DFT results

When a (101̄0)-oriented anti-NiAs-type niobium(III) nitride surface (7.7 Å slab) is calculated with DFT (PBE) (remark: doubtful: it includes the strain energy of another functional's geometry), the surface energy σ is 2.08 J/m2.
We ran PET-OMat-S (machine-learned potential) on a (110)-oriented CoNi surface (P4/mmm) (3.5 Å slab) and found that its surface energy σ is 2.45 J/m2.
We ran BLYP on a (101̄1)-oriented elemental bismuth-I surface (11.3 Å slab) (remark: doubtful: it includes the strain energy of another functional's geometry) and found that its surface energy σ is 0.05 J/m2. In the lab, Bi (phase not stated) shows a mean surface energy of 0.55 J/m² (523 K, approximate value).
We ran PBE+D3(BJ) on the (101) surface of SrCaF4 (P4/mmm) (6.5 Å film) (remark: doubtful: it includes the strain energy of another functional's geometry) and found that its surface energy σ is 0.49 J/m2.
We ran rev-vdW-DF2 on a (100)-oriented SnSi₂CGe₂ surface (Imm2) (3.8 Å slab) (remark: doubtful: it includes the strain energy of another functional's geometry) and found that its surface energy σ is 0.93 J/m2.
When a (110)-oriented Na₂LiGaAs₂ surface (Cmce) (4.6 Å slab) is calculated with DFT (PBE), the surface energy σ is 0.50 J/m2.
When a (100)-oriented PtNiSi₂ surface (Pmn2₁) (10.6 Å slab) is calculated with DFT (PBEsol) (remark: doubtful: it includes the strain energy of another functional's geometry), the surface energy σ is 1.84 J/m2.
We ran DFT-LDA on a (110)-oriented Ga₃AsN₂ surface (Cmc2₁) (10.3 Å slab) and found that its surface energy σ is 1.05 J/m2.
When a (100)-oriented orthorhombic lanthanum indium oxide surface (Pnma) (11.9 Å slab) is calculated with PET-OMAD-S (machine-learned potential), the surface energy σ is 0.88 J/m2.
When the (110) surface of orthorhombic tridymite (silicon(IV) oxide) (C222₁) (13.2 Å slab) is calculated with SCAN (remark: doubtful: it includes the strain energy of another functional's geometry), the surface energy σ is 1.97 J/m2. In the lab, SiO2 (phase not stated) shows a mean surface energy of 0.287 J/m².
We ran MACE-MPA-0 (machine-learned potential) on a (112̄0)-oriented zinc silicon nitride surface (R3̄m) (4.3 Å slab) and found that its surface energy σ is 1.82 J/m2.
When the (110) surface of ScAlN2 (P4/mmm) (4.3 Å film) is calculated with DFT (PBE), the surface energy σ is 1.04 J/m2.
We ran PET-OMat-S (machine-learned potential) on a (110)-oriented Nb₃Al₈ surface (C2/m) (7.1 Å slab) and found that its surface energy σ is 1.85 J/m2.
We ran PET-OMAD-S+D3(BJ) (machine-learned potential) on the (11-20) surface of Na3Li3Bi2 (P-6m2) (5.2 Å film) and found that its surface energy σ is 0.55 J/m2.
When a (112̄0)-oriented GaAl₂Sb₃ surface (P3m1) (8.7 Å slab) is calculated with PET-OMat-S (machine-learned potential), the surface energy σ is 0.51 J/m2.
We ran DFT (PBEsol) on the (100) surface of PdNiGe2 (Pmn21) (5.3 Å film) and found that its surface energy σ is 1.40 J/m2.